Simulation summary

r2SCAN+rVV10 gives Ta₂LaO₆ (C2/m) a volumetric mass density of 7.83 g/cm3, a decomposition energy ΔEd (compound minus competing phases) of 100 meV/atom, a cohesive energy (E_coh) of 7.49 eV/atom and a DOS at the Fermi level of 0.06 per eV per atom. r²SCAN gives a (010)-oriented ordered W₀.₅Mo₀.₅ surface (Cmmm) a work function φ of 4.70 eV. r²SCAN predicts that a (011̄2)-oriented IrRu₃Y₂ surface (R3̄m) has a work function φ of 3.74 eV. r²SCAN predicts that NbAsO5 (P-1) has a volumetric mass density of 5.56 g/cm3, a decomposition energy ΔEd (compound minus competing phases) of 90 meV/atom and a cohesive energy (E_coh) of 5.38 eV/atom. r2SCAN+rVV10 predicts that a (101̄1)-oriented Zr₆SiBr₁₂ surface (R3̄) has an E_vac − E_VBM of 3.62 eV. HSE06 predicts that Sr5CuIr4O18 (P1) has a calculated minimum direct band gap of 1.99 eV. r2SCAN0 gives In₈Sc₇BiF₄₈ (R3̄) a magnetic moment of 0.00 μ_B/atom. r2SCAN+rVV10 gives CdSb2 (I4122) an elongation of the Wulff shape of 1.16, an ECS flatness of 1, a relative area of the most exposed facet family in the Wulff construction of 63 %, an average surface energy γ_avg of the Wulff particle of 0.49 J/m², a formation energy at a particle size of 5 nm of 0.087 eV/atom and an ECS sphericity of 0.95. r2SCAN+rVV10 predicts that RbCuO₄H₄ (C2/m) has a magnetic moment of 0.00 μ_B/atom. r²SCAN predicts that Ag₂SiSe₃ (Imm2) has a shear modulus of 9 GPa and a modulus of elasticity of 26 GPa. r²SCAN gives NiW₂B₂ (Immm) a magnetic moment of 0.00 μ_B/atom. r²SCAN gives ordered In₀.₅Ga₀.₂₅Al₀.₂₅As (I4̄) a bulk modulus of 66 GPa. r²SCAN gives Sr₂Ca₇O₁₈H₁₆ (C2/m) a bulk modulus of 32 GPa. r2SCAN+D4 gives the (0001) surface of SbSeCl (P321) an E_vac − E_VBM of 6.49 eV. r²SCAN gives Ru₂DyCaSi₂ (P4/nmm) (remark: 4f moments left out) a magnetic moment of 0.00 μ_B/atom. r²SCAN predicts that InSr₃ (Fm3̄m) has a bulk modulus of 19 GPa. r²SCAN predicts that SrAs₂O₆ (P3̄1m) has a shear modulus of 66 GPa and a modulus of elasticity of 168 GPa. r2SCAN+rVV10 predicts that B2TeF6 (P41) has a magnetic moment of 0.00 μ_B/atom. r²SCAN gives a (111)-oriented antiperovskite ZnNi₃C surface (without spin polarization) a specific surface energy of 2.02 J/m². r²SCAN predicts that Be₂Mo (I4/mmm) has a ΔHf of 0.04 eV/atom. GGA-PBEsol gives Cu₅Bi₆O₁₂ (P1̄) a volumetric mass density of 8.22 g/cm3 and a decomposition energy ΔEd (compound minus competing phases) of 50 meV/atom. r2SCAN+rVV10 gives AlHg₂NaO₄ (P4̄2₁c) a volumetric mass density of 7.58 g/cm3 and a cohesive energy (E_coh) of 3.78 eV/atom. learned potential, on a structure that it relaxed and DFT didn't gives the (0001) surface of HgMnAs4O12 (P-31m) a MLIP adsorption energy of H₂O at the MLIP-relaxed geometry, without DFT relaxation of -1.15 eV, a MLIP adsorption energy of NH₃ at the MLIP-relaxed geometry, without DFT relaxation of -1.71 eV and a ΔE_ads(H₂O) − ΔE_ads(NH₃) predicted by a machine-learning force field (MLFF) on a structure relaxed by the MLFF rather than DFT of 0.56 eV. r2SCAN+U gives Ni₁₆CeSi₇O₃₂ (P4̄3m) (remark: the magnetic order is undecided) a largest site-resolved magnetic moment of 1.71 μB, a magnetization of 0.00 T and an E(lowest non-FM order) − E(FM) of -2 meV per magnetic atom. HSEsol gives Mg16Cd7SnSe8S16 (P1) a calculated Eg (with SOC) of 2.15 eV, a volumetric mass density of 3.47 g/cm3 and a decomposition energy ΔEd (compound minus competing phases) of 85 meV/atom. r2SCAN+rVV10 gives In₂TlMo₃Nb₃B₆ (Immm) a ΔHf of -0.53 eV/atom. HSE06 predicts that Th₂N₂Te (P4₂/nmc) has a calculated minimum direct band gap of 2.89 eV. r²SCAN predicts that CuZn7Co15ThS32 (R3m) has a calculated E_gap of 0.69 eV. r²SCAN gives a (202̄1)-oriented Mo₂W₂C₃ surface (P6₃/mmc) a work function φ of 4.90 eV. r2SCANh gives GaCu₅Si₂Se₈ (P1) a magnetic moment of 0.00 μ_B/atom. HSE06 gives Mg₅Ag₄Na₆Si₅O₂₀ (Pc) a calculated E_gap of 3.45 eV. r2SCAN+rVV10 predicts that CaInAl3Si5O16 (P-1) has a ΔHf of -3.05 eV/atom.